| Compound | Symmetry | Functional | Result |
|---|---|---|---|
| ZrRu2RhB | P4/mmm | r2SCAN | E_form -0.61 eV/atom |
| MnH2Te2 | C2/m | r2SCAN+rVV10 | spectral reflectance R(λ) at 450 nm 26 %; spectral reflectance R(λ) at 550 nm 41 %; spectral reflectance R(λ) at 633 nm 32 %; spectral reflectance R(λ) at 650 nm 32 % |